Simulation summary

According to DFT-HSE06, trigonal Rh3Ag2Sb in P-3m1, trigonal ((0001) in-plane biaxial strain of +1.2%) has an electronic DOS in a window of about ±0.2 eV centered on the Fermi energy of 0.577 states/eV per atom, a strain energy of 4.651 meV atom⁻¹ and a mean in-plane stress σ_∥ (positive = tensile) of 3.792 GPa. At the M06-SX level, cubic MgYPdCu in F-43m, cubic shows a calculated bandgap of 0.00 eV. According to DFT-HSE06, tetragonal AgCuZnSiSe4 in I-4, tetragonal ((100) in-plane biaxial strain of -0.5%) has a lowest zone-centre optic mode frequency (negative when imaginary) of 50.87 1/cm. According to DFT-r2SCAN, monoclinic AgTl2TaO4 in Cm, monoclinic (same cell size and shape as KTl2TaO4) has a lowest zone-centre optic mode frequency (negative when imaginary) of 12.40 1/cm. According to DFT-PBEsol, orthorhombic KNa2MgH5 in Immm, orthorhombic has a lowest zone-centre optic mode frequency (negative when imaginary) of 105.8 1/cm, an ε_∞ (isotropic average) of 3.314 and a static refractive index n(0) averaged over directions of 1.820. According to DFT-HSE06, monoclinic Fr2Tl2I3Br in Pm, monoclinic (-1% uniaxial deformation along [001]) has a calculated bandgap of 3.73 eV. According to r2SCAN+D3(BJ), rhombohedral Na2IrNi in R3m, rhombohedral has a lowest zone-centre optic mode frequency (negative when imaginary) of 141.0 1/cm. At the DFT-r2SCAN level, monoclinic InOF in P21/c, monoclinic (same cell size and shape as ScOF) (remark: without LO-TO splitting) shows a maximum zone-center phonon frequency (no LO-TO splitting) of 754 1/cm. At the r2SCAN+D3(BJ)-ATM level, orthorhombic La2OSe2 in Ibam, orthorhombic shows an E_form of -2.90 eV per atom. At the DFT-PBEsol level, trigonal CdAs2O6 in P-31m, trigonal shows a G_H of 62.38 GPa, a modulus of elasticity (Hill average) of 163.3 GPa, a second-order elastic constant C11 of 319.8 GPa, a second-order elastic constant C12 of 142.4 GPa and a second-order elastic constant C13 of 74.18 GPa. According to rVV10, trigonal ZrWS3Se in P3m1, trigonal has a second-order elastic constant C33 of 52.91 GPa, a second-order elastic constant C44 of 15.74 GPa and a Voigt-Reuss-Hill Poisson ratio ν_VRH of 0.218. According to DFT-HSE06, monoclinic NaLiBe2Sb2 in C2/m, monoclinic has a calculated bandgap of 1.36 eV. According to HSEsol, tetragonal K3O4F in I4/mmm, tetragonal has an electronic DOS in a window of about ±0.2 eV centered on the Fermi energy of 0.819 states/eV per atom. According to DFT-r2SCAN, rhombohedral MgLaPd2 in R-3m, rhombohedral has an electronic DOS in a window of about ±0.2 eV centered on the Fermi energy of 0.422 states/eV per atom, a mean magnitude of the group velocity on the Fermi surface of 5.489 10⁵ m/s, an unscreened plasma energy averaged over polarisation directions of 4.285 eV, an ω_p (basal plane) of 4.781 eV, a mean ρ_0 × λ over crystal directions of 17.98 10⁻¹⁶ Ω m² and a basal-plane ρλ of 14.71 10⁻¹⁶ Ω m². According to PBEsol on HSE06 bands+SOC, α-AgAlO2 (-2.25% uniaxial deformation along [1-100]) has an electron mobility averaged over all directions at 300 K of 95.19 cm² V⁻¹ s⁻¹, an electron mobility along the stress direction at 300 K of 53.13 cm² V⁻¹ s⁻¹, a mean electron mobility transverse to the applied stress at 300 K of 116.2 cm² V⁻¹ s⁻¹, a directionally averaged hole mobility at 300 K of 16.98 cm² V⁻¹ s⁻¹, a hole mobility along the stress direction at 300 K of 25.90 cm² V⁻¹ s⁻¹ and an average μ_h normal to the stress axis at 300 K of 12.51 cm² V⁻¹ s⁻¹. According to DFT-HSE06, monoclinic K2PdS3 in C2/m, monoclinic has a calculated bandgap of 1.41 eV.